First-principles data

Q: What does optB88-vdW give for C substituting for N (next to 4 Sc and 2 Y) in YSc2N3 (Cmcm) (4.17% C) (remark: doubtful)?
A: The cell spin magnetic moment is 0.223 μ_B and the maximum spin magnetic moment on a single atom is 0.052 μ_B.

Task: estimate the SCAN result for an O-on-N substitution (next to 3 Si) in hexagonal Ge₃Si₃N₈ (No. 174) (substitution level 1/16) (remark: doubtful).
Answer: cell spin magnetic moment 0.495 μ_B and maximum spin magnetic moment on a single atom 0.025 μ_B

Task: estimate the PBE+D3(BJ) result for P substituting for Te in W2Se3Te (P3m1) (11.1% P) (remark: doubtful).
Answer: cell spin magnetic moment 0.229 μ_B and maximum spin magnetic moment on a single atom 0.012 μ_B

Q: What does PBE give for a neutral Te vacancy (site 2 of 3) in a sheet of Bi2Sb2S3Te3 (20-atom cell) (remark: doubtful)?
A: The cell spin magnetic moment is 0.221 μ_B and the maximum spin magnetic moment on a single atom is 0.036 μ_B.